Simulation summary

Calculations on triclinic C₂₀H₁₈B₂N₂O₁₂ in P-1 with r2SCAN+rVV10 yield an absolute value of the nuclear quadrupole coupling constant of nitrogen of 0.963 MHz and a max. NQR freq. (N) of 0.788 MHz. With r2SCAN+rVV10 shifted to the HSE06 gap, we obtain for monoclinic C₃H₂AgN₃O₃ in P2₁/c a n (λ = 589 nm, E at 22° to a) of 1.63, a nb(589 nm) of 2.14 and a n at 589 nm along the indicatrix axis 29° from the crystallographic c axis of 2.19.